First-principles data

compound; functional; reaction energy E_rxn [kJ mol⁻¹]
insertion reaction of Al(CH3) with the H3Si–OCH3 σ bond; CCSD(T) (PySCF, basis: cc-pV(T+d)Z); -159.36